Simulation summary

GdVO4(100) covered by Rb2HgO2(101)
functional: r2SCAN+rVV10
work of separation: 0.629 J/m²
shortest distance across: 2.25 Å
interface dipole: -3.18 eV

SrY2O4(100) covered by Nb4O5(201)
functional: r2SCAN+rVV10
remark: this method failed a lab check: work of separation
work of separation: 1.28 J/m²

P3121 IrGe4(0001) on P63/mmc V2AlC(0001)
functional: r2SCAN+rVV10
work of separation: 4.20 J/m²
shortest distance across: 2.41 Å
contact potential: -0.267 eV

IrGe(001) covered by Sr3SnO(100)
functional: r2SCAN+rVV10
work of separation: 2.05 J/m²
shortest distance across: 1.92 Å
contact potential: -1.79 eV

Pt3Si(11-1) covered by CuAl2(110)
functional: r2SCAN+rVV10
work of separation: 3.89 J/m²
shortest distance across: 2.43 Å
contact potential: -0.954 eV

NiAl(110) on W-ended WC(0001) (tungsten carbide structure)
functional: r2SCAN+rVV10
work of separation: 4.27 J/m²
work of adhesion (at most twice the metal's surface energy): 4.00 J/m²
contact angle: 0 degrees
spacing: 2.23 Å

t-ZrO2(001) covered by SrO(100), fit 2
functional: r2SCAN+rVV10
work of separation: 0.850 J/m²
shortest distance across: 1.97 Å
interface dipole: -1.80 eV

CuInS2(101) covered by Ag2F(10-10)
functional: r2SCAN+rVV10
remark: this method failed a lab check: work of separation
work of separation: 1.23 J/m²

P63/mmc SrCuAs(0001) on P63/mmc MoTe2(0001), fit 2
functional: r2SCAN+rVV10
work of separation: 0.760 J/m²
shortest distance across: 3.20 Å
interface dipole: -1.89 eV

CsH(110) covered by YNiSb(110), fit 2
functional: r2SCAN+rVV10
work of separation: 1.34 J/m²
shortest distance across: 1.61 Å
interface dipole: 3.21 eV

AgAlS2(110) covered by SrZn2As2(10-11)
functional: r2SCAN+rVV10
work of separation: 0.604 J/m²
shortest distance across: 2.45 Å
interface dipole: -1.24 eV

Ta5Si3(211) covered by Na(110), fit 2
functional: r2SCAN+rVV10
work of separation: 1.44 J/m²
shortest distance across: 2.83 Å
contact potential: -1.53 eV

R-3c GaBO3(10-14) on Pnma GeS(100)
functional: r2SCAN+rVV10
work of separation: 0.381 J/m²
shortest distance across: 2.78 Å
interface dipole: 0.154 eV

Sb2Te(0001) covered by LaCu2(0001)
functional: r2SCAN+rVV10
work of separation: 1.61 J/m²
shortest distance across: 2.80 Å
contact potential: -0.0116 eV

Pt2Ge(10-11) covered by AuSn4(010)
functional: r2SCAN+rVV10
work of separation: 2.24 J/m²
shortest distance across: 2.61 Å
contact potential: -0.671 eV

HoTl(110) covered by Al(111)
functional: r2SCAN+rVV10
work of separation: 1.81 J/m²
shortest distance across: 2.82 Å
contact potential: 0.303 eV

Hf5Si3(10-10) covered by Ta2C(01-11)
functional: r2SCAN+rVV10
work of separation: 3.81 J/m²
shortest distance across: 2.45 Å
contact potential: 0.719 eV

Im-3m Li(100) on Pnma NiGe(001)
functional: r2SCAN+rVV10
work of separation: 2.38 J/m²
shortest distance across: 2.43 Å
contact potential: -1.53 eV

film of Cu(001) on SiO2(0001) (quartz structure)
functional: r2SCAN+rVV10
remark: this method failed a lab check: a work of adhesion's change between two substrates
work of separation: 0.330 J/m²
work of adhesion (at most twice the metal's surface energy): 0.329 J/m²
contact angle: 147 degrees
lab value: Cu on SiO2: work of adhesion = 0.474 J/m² (1423 K, liquid metal, in high vacuum, sessile drop)

Bi2SiO5(110) covered by Co2MnSi(110)
functional: r2SCAN+rVV10
remark: this method failed a lab check: work of separation
work of separation: 1.27 J/m²

GaSe(0001) (P63/mmc) covered by TiIr3(100)
functional: r2SCAN+rVV10
remark: this method failed a lab check: work of separation
work of separation: 1.23 J/m²

film of Re(0001) on YVO4(100) (zircon type)
functional: r2SCAN+rVV10
remark: this method failed a lab check: a work of adhesion's change between two substrates
work of separation: 1.00 J/m²
work of adhesion (at most twice the metal's surface energy): 1.00 J/m²
contact angle: 133 degrees

Si(110) covered by LaTaO4(100)
functional: r2SCAN+rVV10
work of separation: 1.40 J/m²
shortest distance across: 1.75 Å
interface dipole: -3.23 eV

Ag2ZnSiO4(010) covered by Pt(100)
functional: r2SCAN+rVV10
remark: this method failed a lab check: work of separation
work of separation: 1.86 J/m²